First-principles data

[LAK on r2SCAN geometries] amorphous InGaZnO4 (cooled at 3 K/ps), In atom (bonded to 5 O; 3.61 Å from the defect) at an O vacancy holding one H (charge -1; as H on metal; the missing O was bonded to 2 Ga and 2 Zn; nearest metals Zn at 1.3 Å, Zn at 1.6 Å, Ga at 2.3 Å, In at 2.8 Å and Ga at 3.2 Å) (remark: such values missed their lab check, which had only other elements; a learned potential made the glass; it may ionize in a larger cell; metals trap two of the electrons, and in HSE06 such forms are almost never as stable as charge +1): QCC C_Q for In-115 = 214 MHz